Simulation summary

rock-salt CaO (space group Fm-3m) (on the r2SCAN structure) was studied in r²SCAN with independent particles and HSE06's gap, at long wavelengths, where its refractive index equals 1.82 and its birefringence equals 0.000. Experiment gives it a refractive index of 1.838 (cubic, at 589 nm, 298 K).
Within GGA-PBE, BeAl2O4 (space group Pnma) (remark: of the electrons alone, at long wavelengths) is found to have a refractive index of 1.78 and a birefringence of 0.00939. In experiments on it, the refractive index is 1.75 (chrysoberyl, gemstone, birefringent) and the size of the birefringence is 0.009 (chrysoberyl, single crystal, at 589 nm).
magnesium oxide (MgO) (space group No. 225) (on the r2SCAN+rVV10 structure) was studied in r²SCAN (remark: of the electrons alone, at long wavelengths), where its refractive index equals 1.73 and its birefringence equals 0.000. Experiment gives it a refractive index of 1.736 (mean index).
Within r²SCANh, rock-salt rubidium chloride (remark: of the electrons alone, at long wavelengths) is found to have a refractive index of 1.49 and a birefringence of 0.000. In the lab, it shows a refractive index of 1.5016 (rock-salt, at 486 nm).
phenakite (beryllium silicate) was studied in DFT-LDA (remark: of the electrons alone, at long wavelengths), where its refractive index equals 1.70 and its birefringence equals 0.0140. In experiments on it, the refractive index is 1.66 (rhombohedral, anisotropic) and the size of the birefringence is 0.016 (phenakite, single crystal, at 589 nm).
gahnite (zinc aluminate) (on the r2SCAN structure) was studied in r²SCAN with independent particles and HSE06's gap, at 589 nm, where its refractive index equals 1.75 and its birefringence equals 0.000. When it is measured, the refractive index is 1.8 (gahnite, at 589 nm, approximate value).
BaTi4O9 (space group Pmmn) was studied in PBE0 (remark: of the electrons alone, at long wavelengths), where its refractive index equals 2.17 and its birefringence equals 0.0514. Experimentally, it has a refractive index of 2.44 (orthorhombic, at 589 nm, greatest principal value).
Within BLYP, silver dimolybdate (Ag2Mo2O7) (space group No. 2) (remark: it relaxed far from the starting structure; of the electrons alone, at long wavelengths) is found to have a refractive index of 2.24 and a birefringence of 0.214.